Relaxed structures from a DFT study of the gas-phase protolysis Ta(NH2)2Cl3 + NH3 → Ta(NH2)3Cl2 + HCl

They can include metastable forms and fragments. Learned potentials proposed many of the starting structures.

A free molecule (3 Cl, 4 H, 2 N and 1 Ta atoms, singlet), relaxed in ωB97X-D3(BJ):
10
pbc="F F F"
Ta -0.23 -0.444 0.155
Cl -0.937 -0.641 -2.053
Cl -1.243 -2.398 0.837
Cl 0.632 0.05 2.259
N -1.225 1.251 0.245
H -1.171 1.891 1.025
H -1.737 1.642 -0.532
N 1.621 -0.487 -0.512
H 2.429 -0.307 0.067
H 1.862 -0.557 -1.49

The reactants' complex (3 Cl, 7 H, 3 N and 1 Ta atoms, singlet), relaxed in ωB97X-D3(BJ):
14
pbc="F F F"
Ta -0.307 0.185 0.175
Cl -1.014 0.173 -2.084
Cl -2.177 -1.109 0.927
Cl 1.025 -0.37 2.052
N -1.231 1.772 0.839
H -0.87 2.714 0.784
H -2.138 1.744 1.285
N 1.317 1.089 -0.507
H 1.419 1.441 -1.45
H 2.153 1.247 0.039
N 0.383 -1.978 -0.447
H 1.295 -1.964 -0.892
H 0.433 -2.57 0.376
H -0.288 -2.376 -1.097
